DFT results

Calculations on MgPt5As in P4/mmm with MACE-MPA-0 (machine-learned potential) yield a heat of formation of -0.49 eV atom⁻¹.

Calculations on Mn2AlIn3 in Fmmm with GGA-PBEsol yield a heat of formation of 0.09 eV atom⁻¹.

Calculations on TaNb2Ru in F-43m with GGA-PBEsol yield a heat of formation of -0.24 eV atom⁻¹.

Calculations on Ca2LaNbO6 in C2/m with vdW-DF2 yield a heat of formation of -3.43 eV atom⁻¹.